Calculated properties

[HSE06 on r2SCAN geometries] amorphous In-Ga-Zn-O (In:Ga:Zn = 2:2:1), Ga atom (bonded to 4 O at 1.80 to 1.89 Å) (the lower in coupling of 2 such), defect-free, melt-quenched sample 4 (remark: such values missed their lab check; a learned potential made the glass): quadrupole coupling C_Q of ⁷¹Ga = -17.9 MHz
[HSE06 on r2SCAN geometries] amorphous In-Ga-Zn-O (In:Ga:Zn = 1:3:6), Ga atom (with a share of the trapped electrons; neighbours O at 1.88, 1.88 and 1.91 Å; nearest metal Ga at 2.53 Å; 1.62 Å from the defect) at an O vacancy (charge 0; the missing O was bonded to 1 In, 2 Ga and 1 Zn; nearest metals Ga at 1.6 Å, Ga at 1.7 Å, Zn at 1.8 Å, In at 2.8 Å and Ga at 3.2 Å) (remark: such values missed their lab check; a learned potential made the glass): quadrupole coupling C_Q of ⁷¹Ga = -9.4 MHz, field-gradient asymmetry η = 0.60
[r²SCAN] amorphous Ga2O3, Ga atom (bonded to 4 O and 1 H; to 5 O without the defect; 1.64 Å from the defect) at an O vacancy holding one H (charge -1; as H on metal; the missing O was bonded to 3 Ga; nearest metals Ga at 1.6 Å, Ga at 1.9 Å, Ga at 2.4 Å, Ga at 3.2 Å and Ga at 3.5 Å) (remark: such values missed their lab check; a learned potential made the glass; metals trap two of the electrons, and in HSE06 such forms are almost never as stable as charge +1): quadrupole coupling C_Q of ⁷¹Ga = 16.2 MHz, field-gradient asymmetry η = 0.35
[LAK on r2SCAN geometries] amorphous Ga-Zn oxide (Ga:Zn = 2:1), Ga atom (neighbours O at 1.83, 1.87 and 1.94 Å; H at 1.56 Å; nearest metal Zn at 2.85 Å; 1.56 Å from the defect) at an O vacancy holding two H (charge 0; as two H on metals; the missing O was bonded to 3 Ga; nearest metals Ga at 1.6 Å, Ga at 2.2 Å, Ga at 3.1 Å, Zn at 3.2 Å and Ga at 3.3 Å) (remark: such values missed their lab check; a learned potential made the glass): quadrupole coupling C_Q of ⁷¹Ga = 26.5 MHz, field-gradient asymmetry η = 0.81
[r²SCAN] amorphous In-Ga-Zn-O (In:Ga:Zn = 1:1:4), Ga atom (bonded to 4 O; 3.85 Å from the defect) at interstitial H (charge -1; as a hydroxyl; nearest metals Ga at 2.5 Å, Zn at 2.7 Å, In at 2.8 Å, Ga at 3.4 Å and Zn at 3.6 Å) (remark: such values missed their lab check; a learned potential made the glass; metals trap two of the electrons, and in HSE06 such forms are almost never as stable as charge +1; includes a lasting rearrangement of the glass): quadrupole coupling C_Q of ⁷¹Ga = -16.5 MHz, field-gradient asymmetry η = 0.17
[LAK on r2SCAN geometries] amorphous In-Ga-Zn oxide (In:Ga:Zn = 2:3:1), Ga atom (bonded to 4 O; 3.02 Å from the defect) at an O vacancy (charge +2; the missing O was bonded to 1 In, 2 Ga and 1 Zn; nearest metals Ga at 1.9 Å, Ga at 2.2 Å, Zn at 2.3 Å, In at 2.7 Å and Ga at 3.0 Å) (remark: such values missed their lab check; a learned potential made the glass; the sign means little, as η is near 1): quadrupole coupling C_Q of ⁷¹Ga = 15.2 MHz
[HSE06 on r2SCAN geometries] InGaZnO₄ in the amorphous phase, Ga atom (bonded to 4 O; 3.12 Å from the defect) at an O vacancy holding one H (charge +1; as H on metal; the missing O was bonded to 1 In, 2 Ga and 1 Zn; nearest metals Ga at 1.8 Å, Zn at 2.1 Å, In at 2.3 Å, Ga at 2.3 Å and Ga at 3.4 Å) (remark: such values missed their lab check; a learned potential made the glass): quadrupole coupling C_Q of ⁷¹Ga = 18.9 MHz
[LAK on r2SCAN geometries] amorphous In-Ga-Zn-O (In:Ga:Zn = 1:2:1), Ga atom (bonded to 5 O at 1.79 to 2.34 Å), defect-free, melt-quenched sample 2 (remark: such values missed their lab check; a learned potential made the glass): quadrupole coupling C_Q of ⁷¹Ga = -29.6 MHz
[r2SCAN with semicore states] amorphous In-Ga-Zn-O (In:Ga:Zn = 3:1:1), Ga atom (bonded to 4 O at 1.82 to 1.87 Å), defect-free, melt-quenched sample 3 (remark: such values missed their lab check; a learned potential made the glass): quadrupole coupling C_Q of ⁷¹Ga = -12.9 MHz
[HSE06 on r2SCAN geometries] amorphous In-Ga-Zn-O (In:Ga:Zn = 1:1:2), Ga atom (with a share of the trapped electrons; neighbours O at 1.87, 1.87, 2.16 and 2.34 Å; nearest metal Ga at 2.68 Å; 1.59 Å from the defect) at an O vacancy (charge 0; the missing O was bonded to 2 Ga and 1 Zn; nearest metals Ga at 1.6 Å, Ga at 1.6 Å, Zn at 2.4 Å, Zn at 3.2 Å and Zn at 3.6 Å) (remark: such values missed their lab check; a learned potential made the glass): quadrupole coupling C_Q of ⁷¹Ga = 29.5 MHz, field-gradient asymmetry η = 0.50
[LAK on r2SCAN geometries] amorphous In-Ga-O with In:Ga = 3:1, Ga atom (bonded to 4 O; 3.74 Å from the defect) at interstitial H (charge +1; as a hydroxyl; nearest metals In at 2.5 Å, In at 2.7 Å, In at 2.7 Å, In at 2.9 Å and In at 3.2 Å) (remark: such values missed their lab check; a learned potential made the glass): quadrupole coupling C_Q of ⁷¹Ga = 16.3 MHz
[r²SCAN] amorphous In-Ga oxide (In:Ga = 1:5), Ga atom (with a share of the trapped electrons; neighbours O at 1.91, 1.94, 2.05 and 2.14 Å; nearest metal In at 2.64 Å; 1.76 Å from the defect) at an O vacancy (charge 0; the missing O was bonded to 1 In and 2 Ga; nearest metals In at 1.5 Å, Ga at 1.8 Å, Ga at 2.5 Å, Ga at 3.4 Å and Ga at 3.7 Å) (remark: such values missed their lab check; a learned potential made the glass): quadrupole coupling C_Q of ⁷¹Ga = 23.2 MHz, field-gradient asymmetry η = 0.43
[LAK on r2SCAN geometries] amorphous In-Ga oxide (In:Ga = 1:2), Ga atom (bonded to 4 O; 2.41 Å from the defect) at an O vacancy holding two H (charge +2; as one H on metal and a hydroxyl; the missing O was bonded to 4 Ga; nearest metals Ga at 1.8 Å, Ga at 2.0 Å, Ga at 2.2 Å, Ga at 2.2 Å and Ga at 3.3 Å) (remark: such values missed their lab check; a learned potential made the glass): quadrupole coupling C_Q of ⁷¹Ga = 29.2 MHz
[LAK on r2SCAN geometries] amorphous In-Ga-Zn-O (In:Ga:Zn = 1:3:2), Ga atom (with a share of the trapped electrons; neighbours O at 1.87, 1.98 and 1.99 Å; nearest metal Ga at 2.53 Å; 1.4 Å from the defect) at an O vacancy (charge 0; the missing O was bonded to 3 Ga; nearest metals Ga at 1.4 Å, Ga at 1.6 Å, Ga at 3.3 Å, Zn at 3.3 Å and Zn at 3.3 Å) (remark: such values missed their lab check; a learned potential made the glass): quadrupole coupling C_Q of ⁷¹Ga = -26.9 MHz, field-gradient asymmetry η = 0.45
[HSE06 on r2SCAN geometries] amorphous In-Ga oxide (In:Ga = 1:1), Ga atom (bonded to 5 O; 2.50 Å from the defect) at interstitial H (charge -1; as a hydroxyl; nearest metals Ga at 2.5 Å, Ga at 2.5 Å, Ga at 2.5 Å, In at 2.5 Å and Ga at 3.1 Å) (remark: such values missed their lab check; a learned potential made the glass; metals trap two of the electrons, and in HSE06 such forms are almost never as stable as charge +1; includes a lasting rearrangement of the glass): quadrupole coupling C_Q of ⁷¹Ga = 13.9 MHz
[LAK on r2SCAN geometries] amorphous In-Ga-Zn-O (In:Ga:Zn = 10:1:1), Ga atom (bonded to 4 O; 3.15 Å from the defect) at interstitial H (charge -1; as H on metal; nearest metals In at 1.9 Å, In at 2.3 Å, In at 2.9 Å, Ga at 3.1 Å and Ga at 3.4 Å) (remark: such values missed their lab check; a learned potential made the glass; usually not the lowest form at this charge): quadrupole coupling C_Q of ⁷¹Ga = -15.1 MHz